TaRuCu2Pt2 (Imm2) | r2SCAN meta-GGA (remark: doubtful: the cell and its end members may not have kept one structure) | energy of mixing ΔE_mix (reference states: TaRuCu4 and TaRuPt4, both in space group F-43m) -88.1 meV/atom